DFT results

HSE06 hybrid DFT predicts that K2MnH6 in Fm-3m has a calculated band gap of 4.57 eV.
HSE06 hybrid DFT gives the (010) surface of Ru3CuAl8 in Immm (12.5 Å film) a calculated band gap of 0.00 eV.
HSE06 hybrid DFT gives the (001) FeTeO₃F surface in P2₁/c, monoclinic (6.2 Å film) (remark: not the ground state) a calculated band gap of 2.79 eV.
HSE06 hybrid DFT gives the (110) MgMnRhPt surface in F-43m, cubic (8.6 Å film) a calculated band gap of 0.00 eV.
DFT-LDA predicts that a nanosheet of BiRhBr₆ in C2, monoclinic (2 layers) has a calculated band gap of 1.31 eV.
HSE06 hybrid DFT gives the (100) surface of ScBiO3 in P21/c (13.0 Å film) a calculated band gap of 4.12 eV.
HSE06 hybrid DFT predicts that the (010) V₃Mo surface in Cmcm, orthorhombic (4.2 Å film) has a calculated band gap of 0.00 eV.
HSE06 hybrid DFT predicts that the (10-10) AgCuNiSn surface in R-3m, rhombohedral (6.3 Å film) has a calculated band gap of 0.00 eV.
r2SCAN meta-GGA gives PbTi₂SnO₆ in Amm2, orthorhombic a calculated band gap of 1.56 eV.
r2SCAN meta-GGA predicts that W2IrRh in P4/mmm has a calculated band gap of 0.00 eV.
HSE03 gives Ru5Ni2 in R-3m a calculated band gap of 0.00 eV.
HISS predicts that a (100) film of Al2BP3 (about 7 Å thick (on the ordered crystal's own axes)) has a calculated band gap of 1.93 eV.
r2SCAN+SOC predicts that the (100) BaCu₂Sb₂ surface in P4/nmm, tetragonal (6.9 Å film) has a calculated band gap of 0.00 eV.
r2SCAN meta-GGA gives the (010) La₂Cu₂O₅ surface in Pbam, orthorhombic (5.2 Å film) a calculated band gap of 0.00 eV.
HSE06+D3(BJ) predicts that Pt5PdS12 in C2/m has a calculated band gap of 1.26 eV.
HSE06+D3 predicts that BiSeI in P2₁/m, monoclinic has a calculated band gap of 1.92 eV. In the lab, BiSeI (Pnma) shows an optical gap of 1.3 eV (light polarised E parallel to c).